Crystal	Symmetry	Method	Formation energy [eV/atom]
dichromium pentafluoride	C2/c	r2SCAN	-2.95
InAsTe3	R3m	r2SCAN+rVV10	-0.17